Calculated properties

- Zr₃C₂S (P6₃/mmc, no. 194), N incorporated on the C sublattice (N_C), 1 of 16 replaced: MS0 (remark: doubtful: it includes the strain energy of another functional's geometry) ΔE_sub -1.39 eV
- YPdAs (P4/nmm), P substituting for As, 1 in 8: r2SCAN+SOC ΔE_sub -0.06 eV